Q: What does DD-PBE0 on HSE06 geometries give for Ta_Al in alpha-aluminum oxide (R-3c) (charge +1, spin 1/2, about C1 symmetry, nucleus: Al with 6 O at 1.84 to 1.99 Å, 3.54 Å from the atom with the most spin) (remark: the isotropic part lacks core polarization)?
A: The ²⁷Al Fermi contact coupling A_iso is 22.4 MHz and the axial part b of the aluminum-27 hyperfine interaction (A∥ = A_iso + 2b) is 1.61 MHz.